Simulation summary

## amorphous In-Ga-Zn-O (In:Ga:Zn = 4:2:3), O atom (of those within 4 Å) whose 1s level changes most at an O vacancy (charge 0)
HSE06 on r2SCAN geometries results
remark: such values missed their lab check; a learned potential made the glass; some sites may ionize in a larger cell; some sites include a lasting rearrangement of the glass
mean magnitude of the ¹⁷O quadrupolar coupling constant C_Q over 23 sites: 3.43 MHz
minimum magnitude of the ¹⁷O quadrupolar coupling constant C_Q over 23 sites: 1.83 MHz
max abs(C_Q) of ¹⁷O over 23 sites: 5.39 MHz
site-to-site variation in the absolute ¹⁷O quadrupole coupling constant C_Q (1σ, 23 sites): 1.13 MHz
size of the quadrupole coupling C_Q of ¹⁷O, mean over the 3 sites where it's bonded to 2 In, 1 Ga and 1 Zn: 2.19 MHz
mean abs(C_Q) of ¹⁷O bonded to 3 In and 1 Zn (4 sites): 2.64 MHz